compound; case; theory; remark; result
initially bare cubic TaN(100), after replacing 1.3 N per nm² by O; reaction N(surface) + H2O(g) + 1/2 H2(g) → O(surface) + NH3(g), surface area of 0.77 nm² per cell; r2SCAN+rVV10; "not checked against measurements; a rebuilt layer, which a real surface needn't reach; r2SCAN+rVV10's magnetism here may be an artefact; the starting surface has a lower form"; average reaction energy from zero to this coverage -1.33 eV
a-InGaZnO₄ (cooling rate 270 K/ps); "O atom (bonded to 2 In, 1 Ga and 1 Zn; to 1 In, 1 Ga and 1 Zn without the defect; 3.36 Å from the defect) at interstitial H (charge -1; as a hydroxyl; nearest metals Zn at 2.6 Å, In at 2.6 Å, In at 2.7 Å, Ga at 3.0 Å and In at 3.4 Å)"; LAK on r2SCAN geometries; "such values missed their lab check; a learned potential made the glass; metals trap two of the electrons, and in HSE06 such forms are almost never as stable as charge +1"; ¹⁷O NMR quadrupolar coupling parameter C_Q 1.12 MHz